Within PBE, neutral Cu at an interstitial site in InGa2As3 in P3m1, no. 156 (24-atom supercell) is found to have a largest displacement of a host atom of 0.150 Å. A nanosheet of Sb2SeTe2 in R3m, no. 160 (2-layer) was studied in MACE-MPA-0+D3(BJ) (machine-learned potential), where its energy of cleavage equals 0.5 J/m². The (10-10) surface of CoAg in P63/mmc, no. 194 (slab thickness = 9.2 Å) was studied in PBEsol, where its average nearest-neighbor distance equals 2.488 Å, its height difference between the highest and lowest nuclei in the film equals 7.361 Å and its shortest nearest-neighbor distance equals 2.307 Å. Within r2SCAN, SrCa in Pm-3m (remark: doubtful) is found to have an electronic density of states near the Fermi level (within about 0.4 eV) of 1.340 states/eV per atom. The (11-20) surface of Co2PtNi2 in R3m, no. 160 (slab thickness = 5.1 Å) was studied in PBE, where its magnetic moment per atom equals 1.1 Bohr magnetons per atom. The (001) surface of galena (PbS) in Fm-3m (15.0 Å film) was studied in PBE, where its E_surf equals 0.2 J/m². Within SevenNet-l3i5 (machine-learned potential), SrEuTi2O6 in Fm-3m is found to have a K_0 of 172 GPa. Within PET-OMat-S (machine-learned potential), Sb on the Ge site in CdGeO3 in R-3c, no. 167 (1/8 substitution) is found to have a substitutional energy of 0.9 eV. The (001) surface of rutile HfO2 (slab thickness = 11.3 Å) was studied in PBE, where its E_surf equals 1.9 J/m². The neutral As vacancy (next to 3 Al and 1 In) in ordered Al0.75In0.25P0.25As0.75 in Amm2, no. 38 (32-atom supercell) was studied in PBEsol (remark: doubtful: the moment doesn't fit the electron count, so bands are partly filled on this k-mesh), where its net magnetic moment of the simulation cell (spin only) equals 0.889 μB and its largest single-site spin moment (m_max) equals 0.064 μB. Within HSE06, alpha-ZnAl2S4 is found to have a calculated energy gap of 3.4 eV. As measured, it has a band gap of 3.42 eV (spinel). Within PBEsol, the (11-20) surface of CuPt-ordered Ga0.5Al0.5As in R3m, no. 160 (slab thickness = 4.0 Å) is found to have an E_surf of 0.6 J/m². The (110) surface of Ge-I (10.1 Å thick hydrogen-passivated film) was studied in LDA, where its IP equals 4.4 eV. Within r2SCAN, the (100) surface of ordered In0.8Ga0.2Sb in I-4m2, no. 119 (slab thickness = 9.3 Å) is found to have an electron affinity (EA) of 4.0 eV. The (100) surface of Al2BN3 in Cmc21, no. 36 (slab thickness = 13.4 Å) was studied in PBEsol+D3(BJ), where its IP equals 5.0 eV. Bi on the Mo site (next to 4 S and 2 Se) in a sheet of MoSSe (8.33% Bi doping) was studied in r2SCAN, where its vertical distance between the top and bottom atoms equals 3.381 Å, its average of the 6 shortest interatomic distances from the doping site equals 2.754 Å and its per-atom area change ΔA/A_0 equals 5.042 %. rutile SnO2 was studied in PBEsol, where its formation energy per atom equals -1.8 eV/atom. Experiment gives it a formation enthalpy of -577.6 kJ/mol, or -1.995 eV/atom (tetragonal, 298.15 K). A thin (110)-oriented layer of LiRuGa2 (≈11-Å-thick layer) was studied in PBE, where its electronic density of states near the Fermi level (within about 0.2 eV) equals 0.465 states/eV per atom. S on the C site (site 2 of 2) in Ta3Nb3C2N in P3, no. 143 (16.7% S doping) was studied in PBEsol, where its a-axis lattice constant equals 5.390 Å, its c lattice constant equals 4.960 Å, its average of the 6 shortest interatomic distances from the doping site equals 2.326 Å and its atomic volume change ΔΩ/Ω_0 equals 2.849 %. The (10-10) surface of ZrSiC2 in P63mc, no. 186 (slab thickness = 8.8 Å) was studied in HSE06@PBE, where its calculated energy gap equals 1.3 eV. Within r2SCAN+SOC, the (11-20) surface of TaMoCN in P3m1, no. 156 (slab thickness = 8.8 Å) (remark: doubtful: it includes the strain energy of another functional's geometry) is found to have an E_surf of 2.6 J/m². TaNbCo3Ga in P-6m2 was studied in MACE-MPA-0 (machine-learned potential), where its formation energy per atom equals -0.3 eV/atom. ZrSnSe2Te2 in Pm, no. 6 was studied in PBE+D3(BJ), where its electronic density of states near the Fermi level (within about 0.2 eV) equals 0.288 states/eV per atom. Na2HgO2 in I4/mmm, no. 139 was studied in PBE+D3(BJ), where its calculated minimum vertical band gap equals 1.931 eV.